DFT results

HSE06 gives Fe on Ga's site in InGaZnO4 (P2/m) (Ga and Zn ordered in rows, charge +1, spin 2, about Cs symmetry, nucleus: O with 1 Fe at 1.81 Å and 3 In at 2.33 to 2.34 Å, 1.81 Å from the atom with the most spin) an isotropic ¹⁷O HFCC of -4.91 MHz, a ¹⁷O anisotropic HFCC A_aniso (A∥ = A_iso + 2A_aniso) of 6.15 MHz, a quadrupolar coupling constant χ of oxygen-17 of -6.12 MHz, an asymmetry of the EFG tensor of 0.04, an atomic spin population (Voronoi partitioning) of -0.006 electrons and a spin-up minus spin-down s occupation in the atom's PAW sphere of 0.002 electrons.
transition-state theory on HSE06-D3(BJ)//r2SCAN+rVV10 gives the etch step (*C)3Si(OH) + HCl(g) → (*C)3SiCl + H2O(g) (HCl replacing OH) on (0001) face of 4H-SiC with every outermost silicon atom terminated by a single OH (supercell cross-section 0.98 nm²) (remark: r2SCAN+rVV10 missed its lab check on barriers; on the hexagonally stacked one of this polytype's two terraces; the saddle may be that of another motion) a log base 10 of the number of barrier crossings per second per open site from the gas at 25 °C and 1 Torr of -38.6, a log base 10 of the number of barrier crossings per second per open site from the gas at 250 °C and 1 Torr of -20.8, a log base 10 of the number of barrier crossings per second per open site from the gas at 600 °C and 1 Torr of -11.3, a decadic logarithm of the barrier-crossing rate constant in s⁻¹ from the adsorbed state at 25 °C of -33.8, a decadic logarithm of the barrier-crossing rate constant in s⁻¹ from the adsorbed state at 250 °C of -14.0 and a decadic logarithm of the barrier-crossing rate constant in s⁻¹ from the adsorbed state at 600 °C of -3.4.
r2SCAN-D4//ωB97X-D3(BJ) predicts that the gas-phase EI fragmentation pathway MoO2Cl(NH2) + e⁻ → [MoO2Cl]⁺ + NH2 + 2e⁻ (remark: not checked against measurements) has a reaction threshold energy from thermochemistry at 0 K of 13.15 eV.
transition-state theory on rev-vdW-DF2//r2SCAN+rVV10 gives the reaction O-H* + Ru(tmm)(CO)3 → O-Ru(CO)3(tmm·H)* (Ru(tmm)(CO)3 = tricarbonyl(trimethylenemethane)ruthenium) at a full inhibitor layer of (dimethylamino)dimethyl(octyl)silane (bound by SiMe2(nOct)(NMe2) + H* → SiC10H23* + C2H7N; 0.7 per nm²) on methylated amorphous SiO2 (a model of SiOCH), with 2.8 Si-CH3 and 1.4 OH per nm² (1.45 nm² cell, gas at 10 Pa) (remark: not checked against measurements; one patch of a glass that a learned potential made; the slab may have a lower form; with estimated vibrations) a log k (base 10, k in s⁻¹) for the surface reaction from the adsorbed state at 250 °C of -12.5.
transition-state theory on rev-vdW-DF2//r2SCAN+rVV10 predicts that the reaction Hf(NMe2)4 → C8H23HfN4* + H* (by C-H scission; Hf(NMe2)4 = tetrakis(dimethylamido)hafnium) at a full inhibitor layer of aniline (bound by aniline → C6H6N* + ½ H2; 2.0 per nm²), less one molecule per cell, on bare Co(0001) surface (1.47 nm² surface unit cell, gas-phase pressure of 10 Pa) (remark: not checked against measurements; assumes that the H is carried off; no path to this product was searched; with estimated vibrations) has a log10 of the net rate per site in s⁻¹ at 150 °C, ignoring competing reactions of -0.9, a log10 of the net rate per site in s⁻¹ at 250 °C, ignoring competing reactions of -1.8 and a log10 of the net rate per site in s⁻¹ at 350 °C, ignoring competing reactions of -2.3.
r2SCAN gives aluminum at the gallium position in gallium(III) nitride (GaN) a QTAIM charge of the Al atom with the defect in the 0 charge state of 2.50 e.
HSE06 predicts that C on O's site next to Si on Hf's site in monoclinic HfO2 (P21/c) (in its lowest form at each charge) (remark: not checked against measurements) has a relaxation volume for q = +2, EF at the VBM of -1.9 Å3, a trace of the relaxation volume tensor for q = +2, EF at the CBM of -1.8 Å3, a rate of change of the formation energy with equibiaxial tensile strain in (001), charge +2, Fermi level at the top of the valence band of -46 meV/% and a linear coefficient of E_f(ε) for uniaxial stress in the [100] direction, ε > 0 in tension, charge state +2, εF at the VBM of -49 meV/%.
B3LYP-D4/C-PCM with 12 explicit outer waters predicts that [SbOF(OH)4]2− in water (singlet with an octahedral ligand arrangement) has an average antimony–fluorine bond length of 2.045 angstrom, an average Sb–O(oxo) bond length of 1.934 angstrom, a mean antimony–oxygen distance for coordinated OH⁻ of 2.026 angstrom, a number of hydrogen bonds donated to outer-sphere water molecules of 4 and a number of HOH···solute hydrogen bonds from the outer waters of 9.
PBEsol on r2SCAN+rVV10 geometries gives anatase-structured TiO2 ((112) epilayer, biaxial strain +1%, SG C2/c, parent anatase axes, a ≤ b) (remark: not checked against measurements) an a-axis Born effective charge averaged over the Ti atoms of 6.54 e, a bb component of the Born effective charge tensor averaged over Ti sites of 6.54 e, a site-averaged BEC of Ti along c of 5.74 e, an a-axis Born effective charge averaged over the O atoms of -3.27 e, a bb component of the Born effective charge tensor averaged over O sites of -3.27 e and a site-averaged BEC of O along c of -2.87 e.
r2SCAN molecular dynamics gives the recoil ejection of SiCl from the surface of bare buckled-dimer Si(100)-p(2×2) + Cl (1.7 nm⁻²) (SiCl with 3 Si-Si bonds to the surface given 9.227 eV of translational energy straight out along the normal, its Si starting 1.93 Å under the highest atom, single run in a 1.18 nm² cell at 0 K) a force on the SiCl group directed back towards the surface at 9.84 fs of 3.36 eV/Å, a force on the SiCl group directed back towards the surface at 20.49 fs of 4.52 eV/Å, a force on the SiCl group directed back towards the surface at 34.32 fs of 3.18 eV/Å, a force on the SiCl group directed back towards the surface at 50.8 fs of 1.89 eV/Å, a force on the SiCl group directed back towards the surface at 68.78 fs of 1.81 eV/Å and a force on the SiCl group directed back towards the surface at 90.39 fs of 1.27 eV/Å.
optB88-vdW//rev-vdW-DF2 gives the reaction CH3CN* → CH2CN* + H* on Mo(110) (remark: not checked against measurements) a ΔrE for separately adsorbed species of 0.26 eV.
rev-vdW-DF2 gives Ru(acac)3 on Ru(0001) (acac: acetylacetonate) (remark: this method missed its lab check on binding energies; an adsorbed state has a lower form, perhaps behind a barrier) an adsorption free energy in the harmonic approximation at 200 °C and 10 Pa of -1.39 eV, an adsorption free energy in the harmonic approximation at 300 °C and 10 Pa of -1.00 eV and an adsorption free energy in the harmonic approximation at 400 °C and 10 Pa of -0.61 eV.
RPBE//r2SCAN+rVV10 gives the reaction WCl5 → WCl4* + Cl* (dissociative adsorption) on bare Ir(111) surface (periodic surface cell, 1.02 nm²) (remark: not checked against measurements) an adsorption energy before reaction (negative if bound) of -0.94 eV and a reaction energy relative to the separated reactants of -1.03 eV.
r2SCAN+rVV10 predicts that Ir_Mo in free-standing monolayer 2H-MoTe2 (remark: such values missed their lab check) has a trap level Et − Ev (+/2+) of -0.33 eV, a trap depth Ec − Et (+/2+) of 1.50 eV, a CTL (+2/+1) w.r.t. vacuum of -5.40 eV, a trap level Et − Ev (0/+) of 0.29 eV, a trap depth Ec − Et (0/+) of 0.88 eV and a CTL (+1/0) w.r.t. vacuum of -4.78 eV.
HSE06 predicts that rhenium at the silicon position in beta-trisilicon tetranitride (P63/m) (M_tot = 0 μ_B at q = -1, M_tot = 1 μ_B at q = -2, metastable state at q = -2) (remark: one charge is never the lowest (negative U)) has a mass-weighted structural difference ΔQ = (Σ mi ΔR_i²)^½ between charge states -1 and -2 of 3.38 amu^½ Å and a max. atomic displacement, -1/-2 of 0.23 angstrom.
harmonic transition-state theory on optB88-vdW//rev-vdW-DF2 predicts that Cl atom transfer from adsorbed TaCl2 to the Si-terminated TaSi2(10-12) surface, leaving TaCl* (remark: the same calculation in rev-vdW-DF2 missed its lab check on barriers) has a log10 of the forward rate coefficient in s⁻¹ at 200 °C of 10.4, a log10 of the forward rate coefficient in s⁻¹ at 300 °C of 10.8, a log10 of the forward rate coefficient in s⁻¹ at 400 °C of 11.1 and a log10 of the reverse rate coefficient in s⁻¹ per surface site at 300 °C, for unit coverages of the reacting species of 10.1.
harmonic transition-state theory on rev-vdW-DF2 gives the dissociation of adsorbed CH2C into adsorbed CHC and H on CO-precovered Rh(111) (6.0 CO per nm²) (cell cross-section 1.01 nm^2) (remark: this method missed its lab check on clean surfaces' barriers) a log10 of the forward rate coefficient in s⁻¹ at 200 °C of 0.2, a log10 of the forward rate coefficient in s⁻¹ at 300 °C of 2.5, a log10 of the forward rate coefficient in s⁻¹ at 400 °C of 4.1 and a log10 of the reverse rate coefficient in s⁻¹ per surface site at 300 °C, for unit coverages of the reacting species of 6.0.
r2SCAN gives fluorine interstitial solute in the (112)[1-10] symmetric tilt grain boundary of the θ-CuAl2 phase (lowest-energy interstitial site, one solute atom per 0.83 nm²) (remark: not checked against measurements) a ΔE_seg (bulk interstitial reference in CuAl2, negative = segregation favored) of -0.37 eV.
PBE0-D3(BJ)//ωB97X-D3(BJ) gives the ionizing electron–Ru(CO)4(OH2) collision producing Ru(CO)3(OH2) + CO⁺ + 2e in the gas phase (remark: not checked against measurements) a reaction threshold energy from thermochemistry at 0 K of 15.14 eV.
scalar-relativistic MP2 predicts that an isolated pair of neutral Ni and Hf atoms (lowest electronic state found, relative to the separate atoms) (remark: not checked against measurements) has a potential energy of interaction with the atoms 0.3 Å apart of 10961.1 eV, a potential energy of interaction with the atoms 0.35 Å apart of 7231.4 eV and a potential energy of interaction with the atoms 0.8 Å apart of 382.1 eV.
r2SCAN-D4//ωB97X-D3(BJ) gives the loss of Cl⁻ from TaCl4(OAc) on gas-phase electron attachment to leave neutral TaCl3(OAc) (remark: not checked against measurements) a reaction threshold energy from thermochemistry at 0 K of 0.47 eV.
rev-vdW-DF2 gives an ordered monolayer of the aminosilane C12H29NSi (O-H* + R-SiMe2(NMe2) → O-SiMe2R* + HNMe2, R = octyl) on hydroxyl-terminated α-Al2O3(0001) (bridging OH, 15.3 nm⁻²) (molecular coverage 3.41 nm⁻², 2 per periodic cell) a number of tail bonds in the gauche conformation of 0 per cell, an average number of bonds formed with the substrate of 1 per molecule and a mean d(Si_mol–O_surf) of 1.67 angstrom.